| formula | system | method | remark | result |
|---|---|---|---|---|
| diffusion of the Al self-interstitial along the (112)[1-10] symmetric tilt grain boundary in θ-CuAl2 | - | GGA-PBEsol | not checked against measurements; the defect's lowest form includes an antisite, and might come apart | point-defect segregation energy from bulk CuAl₂ (negative if exothermic) -1.10 eV |
| reaction AlCl3* → AlCl2* + Cl* on Al-terminated RuAl(100) precovered with 1.9 dmbd per nm² | 1.61 nm² cell, dmbd: 2,3-dimethylbutadiene | rev-vdW-DF2 | this method missed its lab check on clean surfaces' barriers; the saddle has no imaginary mode on a rigid slab; the layer rearranges into a higher form than its reference, and a lower one may exist; the clean surface's cell may differ in width; the clean surface's value is doubtful | ΔΔE_TS (covered − clean, each vs. gas phase) 0.53 eV |